Simulation summary

G₀W₀@r2SCAN + r2SCAN+rVV10 relaxation energies predicts that La on Mo's site in 2H-MoS2 [P63/mmc] (remark: not converged with the cell's size; less sure for a partly filled d or f shell; a charge may not be stable; not checked against measurements) has a (2-/3-) charge transition level above the VBM of 1.40 eV. DD-r2SCAN predicts that the point defect Cd_Si in β-Si3N4 (most stable geometry for each charge state) (remark: the spin is unsure; not checked against measurements) has a (0/1-) charge transition level above the VBM of 1.26 eV, a linear pressure coefficient of ε(0/-1) − E_VBM of -1 meV/GPa and a pressure coefficient of the depth of the (0/-1) charge transition level below the conduction band edge of 15 meV/GPa. DFT-r2SCAN gives interstitial Co in alpha-Al2O3 [R-3c] (net spin 2 μB at charge +1 and 1 μB at charge 0) (remark: one charge is never the lowest (negative U); this method missed its lab check) a (1+/0) charge transition level above the VBM of 6.52 eV and a (1+/0) charge transition level below the CBM of 0.63 eV. HISS predicts that the V_Si–Li_i center in Si-I (overall spin moment 2 μB when the defect charge is -1, 1 μB when it is -2) (remark: the spin is unsure; this method missed its lab check) has a (1-/2-) charge transition level above the VBM of 1.24 eV and a (1-/2-) charge transition level below the CBM of 0.18 eV. DD-r2SCAN predicts that the C_Si–H_i center in 3C-SiC [F-43m, #216] (most stable geometry for each charge state) (remark: not checked against measurements) has a (1+/0) charge transition level above the VBM of 1.54 eV, a linear pressure coefficient of ε(+1/0) − E_VBM of 4 meV/GPa and a pressure coefficient of the depth of the (+1/0) charge transition level below the conduction band edge of -6 meV/GPa. r2SCAN with HSE06 band edges predicts that the point defect Br_O in B-Ta2O5 [C2/c, #15] (site 4e (2 × Ta, mean bond length 1.91 Å)) (remark: the host's gap is unsure; this method missed its lab check) has a (3+/1+) charge transition level above the VBM of 0.92 eV and a (3+/1+) charge transition level below the CBM of 3.82 eV. DD-RSH-CAM + a hydrogenic model with r2SCAN's band mass gives the point defect Y_Ge in α-GeTe [R3m, #160] (remark: spin-orbit coupling matters here, and is left out; this method missed its lab check) a (1+/0) charge transition level above the VBM of 0.55 eV and a (1+/0) charge transition level below the CBM of 0.00 eV. G₀W₀@r2SCAN + r2SCAN relaxation energies gives P on O's site in ZrO2 [P42/nmc] (remark: the host's gap may be too narrow; not converged with the cell's size; not checked against measurements) a (1+/1-) charge transition level above the VBM of 3.78 eV. r2SCAN with HSE06 band edges predicts that P on F's site in rutile MgF2 [P42/mnm] (remark: an unsure finite-size correction; the host's gap may be too narrow) has a (4+/3+) charge transition level above the VBM of 2.59 eV, a (4+/3+) charge transition level below the CBM of 6.88 eV, a (3+/2+) charge transition level above the VBM of 3.51 eV, a (3+/2+) charge transition level below the CBM of 5.96 eV, a (2+/1+) charge transition level above the VBM of 4.64 eV and a (2+/1+) charge transition level below the CBM of 4.83 eV. r2SCAN+rVV10 gives Sb_Ga in free-standing monolayer GaS (remark: such values missed their lab check) a (0/1-) charge transition level above the VBM of 2.28 eV, a (0/1-) charge transition level below the CBM of 0.53 eV, a defect level ε(0/-1) with respect to the vacuum level of -4.22 eV, a (1-/2-) charge transition level above the VBM of 3.14 eV, a (1-/2-) charge transition level below the CBM of -0.33 eV and a defect level ε(-1/-2) with respect to the vacuum level of -3.35 eV. DFT-HSE06 gives the point defect C_i in m-HfO2 (net magnetization 1 μB (q = -3), 0 μB (q = -4), metastable geometry for q = -4) (remark: one charge is never the lowest (negative U); the same atoms are lower as another defect) a (3-/4-) charge transition level above the VBM of 4.43 eV and a (3-/4-) charge transition level below the CBM of 1.29 eV. G₀W₀@r2SCAN + r2SCAN relaxation energies gives the point defect As_Ca in cubic CaF2 (remark: an unsure finite-size correction; a charge may not be stable; the host's gap may be too narrow; not converged with the cell's size; not checked against measurements) a (2-/3-) charge transition level above the VBM of 9.01 eV. DFT-HSE06 gives the point defect Ru_i in 2H-WSe2 (remark: a lower state may be missing; less sure for a partly filled d or f shell; a charge may not be stable; this method missed its lab check) a (2+/1+) charge transition level above the VBM of 0.27 eV, a (2+/1+) charge transition level below the CBM of 1.25 eV, a (1-/2-) charge transition level above the VBM of 1.34 eV and a (1-/2-) charge transition level below the CBM of 0.18 eV. r2SCAN+rVV10 predicts that carbon–nitrogen-vacancy complex, with carbon on the boron sublattice, in a free-standing hexagonal BN monolayer (remark: an unsure charge correction; such values missed their lab check) has a (1-/2-) charge transition level above the VBM of 5.62 eV and a defect level ε(-1/-2) with respect to the vacuum level of -0.42 eV. DD-RSH-CAM + a hydrogenic model with r2SCAN's band mass predicts that interstitial Cl in wurtzite InN [P63mc] (remark: an unsure finite-size correction; a lower state may be missing; this method missed its lab check) has a (1+/0) charge transition level above the VBM of 0.68 eV and a (1+/0) charge transition level below the CBM of 0.00 eV. DFT-r2SCAN gives an extra In atom in amorphous silicon oxycarbide with 9% C and no H (mean over cells' lowest sites) (remark: not checked against measurements; the glass is a bond-switching model; a charge between them is left out, as it didn't stay on the guest; inside a band) a (3+/1+) charge transition level above the VBM of -0.22 eV.